First-principles data

Compound & Symmetry & Case & Method & N(E) within ~0.4 eV of E_F [states/eV per atom] \\
\hline
BiPtS & P213 & - & HSE06 & 0.360 \\
InIr3B & Pm-3m & neutral missing In atom (v_In), simulation box of 40 atoms & optB88-vdW & 0.454 \\